Relaxed structures from a DFT study of the gas-phase ligand exchange HfH2(CH3O)2 + AlH3 → HfH3(CH3O) + AlH2(CH3O)

They can include metastable forms and fragments. Learned potentials proposed many of the starting structures.

A free molecule (2 C, 8 H, 1 Hf and 2 O atoms, singlet), relaxed in ωB97X-D3(BJ):
13
pbc="F F F"
Hf -1.119 0.15 0.675
C -0.815 -1.1 -2.36
H -1.135 -2.154 -2.421
H 0.262 -1.046 -2.593
H -1.368 -0.522 -3.119
O -1.072 -0.59 -1.08
C 1.908 0.954 1.702
H 2.223 0.379 2.588
H 2.014 2.028 1.925
H 2.578 0.701 0.863
O 0.577 0.656 1.38
H -1.854 -1.14 1.82
H -2.197 1.682 0.622

A free molecule (1 C, 6 H, 1 Hf and 1 O atoms, singlet), relaxed in ωB97X-D3(BJ):
9
pbc="F F F"
Hf -1.488 -0.365 -0.476
C 1.56 0.383 0.499
H 2.276 0.186 -0.315
H 1.619 1.448 0.776
H 1.837 -0.228 1.373
O 0.257 0.065 0.082
H -2.543 1.165 -0.29
H -2.115 -1.747 0.613
H -1.403 -0.906 -2.262

The reactants' complex (1 Al, 2 C, 11 H, 1 Hf and 2 O atoms, singlet), relaxed in ωB97X-D3(BJ):
17
pbc="F F F"
Hf -0.366 0.474 0.119
C -1.701 -1.774 -1.892
H -1.874 -2.737 -1.385
H -0.981 -1.932 -2.713
H -2.654 -1.425 -2.321
O -1.21 -0.829 -0.98
C 2.643 1.334 -0.92
H 3.429 1.058 -0.197
H 2.714 2.415 -1.122
H 2.823 0.787 -1.861
O 1.379 1.022 -0.401
H 0.193 -0.774 1.611
H -1.386 1.996 -0.186
Al -0.585 -0.109 2.97
H -1.181 1.055 1.906
H 0.5 0.522 3.937
H -1.744 -1.084 3.436
